{"compound": "K2CaZn2Te4", "space_group": "C2/m", "method": "DFT-PBEsol", "remark": "without LO-TO splitting", "highest Γ-point phonon frequency [cm⁻¹]": 216}
{"compound": "NiAs-type titanium(II) sulfide", "system": "-1.6% biaxial strain in the (10-10) plane", "method": "HISS", "remark": "without LO-TO splitting", "highest Γ-point phonon frequency [cm⁻¹]": 373}
{"compound": "Ni2AuAl", "space_group": "P4/mmm", "method": "DFT-HSE06", "remark": "without LO-TO splitting", "highest Γ-point phonon frequency [cm⁻¹]": 269}
{"compound": "Ca2CuSnN", "space_group": "P4/mmm", "method": "DFT-PBEsol", "remark": "without LO-TO splitting", "highest Γ-point phonon frequency [cm⁻¹]": 693}
{"compound": "La2PdZnAs2O2", "space_group": "P-4m2", "method": "DFT-r2SCAN", "remark": "without LO-TO splitting", "highest Γ-point phonon frequency [cm⁻¹]": 419}
{"compound": "Ti6IrBi", "space_group": "Pm-3", "method": "DFT-PBEsol", "remark": "without LO-TO splitting", "highest Γ-point phonon frequency [cm⁻¹]": 309}
{"compound": "ThSi2-type yttrium disilicide", "space_group": "I4_1/amd", "system": "+3% uniaxial strain along [100], other dimensions held", "method": "PET-OMat-S (machine-learned potential)", "remark": "without LO-TO splitting", "highest Γ-point phonon frequency [cm⁻¹]": 372}
{"compound": "ordered Mg0.5Zn0.5Se", "space_group": "Pmma", "method": "DFT-r2SCAN", "remark": "without LO-TO splitting", "highest Γ-point phonon frequency [cm⁻¹]": 320}
{"compound": "SrGaB2O6", "space_group": "R-3", "method": "DFT-HSE06", "remark": "without LO-TO splitting", "highest Γ-point phonon frequency [cm⁻¹]": 1255}
{"compound": "Ti2CSb", "space_group": "P6_3/mmc", "method": "DFT-PBEsol", "remark": "without LO-TO splitting", "highest Γ-point phonon frequency [cm⁻¹]": 611}
{"compound": "Cu4SnSiS6", "space_group": "Cm", "method": "DFT-HSE06", "remark": "without LO-TO splitting", "highest Γ-point phonon frequency [cm⁻¹]": 547}
{"compound": "NbPtS2Se2", "space_group": "P-3m1", "method": "BEEF-vdW", "remark": "doubtful: it relaxed to a cell whose proportions differ from the given one's by over 8%; without LO-TO splitting", "highest Γ-point phonon frequency [cm⁻¹]": 349}
{"compound": "MgHg2ZnS4", "space_group": "R3m", "method": "HISS", "remark": "without LO-TO splitting", "highest Γ-point phonon frequency [cm⁻¹]": 383}
{"compound": "Zn2BC2", "space_group": "I4/mmm", "method": "DFT-PBEsol", "remark": "without LO-TO splitting", "highest Γ-point phonon frequency [cm⁻¹]": 1509}
{"compound": "Ni2PdIn", "space_group": "P4/mmm", "method": "DFT-r2SCAN", "remark": "without LO-TO splitting", "highest Γ-point phonon frequency [cm⁻¹]": 239}
{"compound": "CsKH2Br4", "space_group": "I422", "system": "on the lattice of CsKH2Cl4", "method": "DFT-HSE06", "remark": "doubtful: two programs disagree under PBEsol; without LO-TO splitting", "highest Γ-point phonon frequency [cm⁻¹]": 878}
{"compound": "Rb2PoI6", "space_group": "I4/m", "method": "SG4", "remark": "without LO-TO splitting", "highest Γ-point phonon frequency [cm⁻¹]": 140}
{"compound": "MgLaZn2Ga", "space_group": "I-4m2", "method": "PET-OMat-S (machine-learned potential)", "remark": "without LO-TO splitting", "highest Γ-point phonon frequency [cm⁻¹]": 241}
{"compound": "Ca3AlAsO3", "space_group": "P6_3/mmc", "method": "DFT-r2SCAN", "remark": "without LO-TO splitting", "highest Γ-point phonon frequency [cm⁻¹]": 986}
{"compound": "In2GaAlP4", "space_group": "P3m1", "method": "PET-MAD-S 1.6 (machine-learned potential)", "remark": "without LO-TO splitting", "highest Γ-point phonon frequency [cm⁻¹]": 438}
{"compound": "Ni6Ga4AlSn", "space_group": "I4/mmm", "method": "DFT-PBEsol", "remark": "without LO-TO splitting", "highest Γ-point phonon frequency [cm⁻¹]": 274}
{"compound": "Co2NiAl3", "space_group": "P4/mmm", "method": "DFT-r2SCAN", "remark": "without LO-TO splitting", "highest Γ-point phonon frequency [cm⁻¹]": 403}
{"compound": "Ir3Au", "space_group": "R-3m", "system": "-1% biaxial strain in the (0001) plane", "method": "SevenNet-0 (machine-learned potential)", "remark": "without LO-TO splitting", "highest Γ-point phonon frequency [cm⁻¹]": 131}
{"compound": "Sc2InN3", "space_group": "Immm", "system": "at 5 GPa", "method": "BEEF-vdW", "remark": "without LO-TO splitting", "highest Γ-point phonon frequency [cm⁻¹]": 553}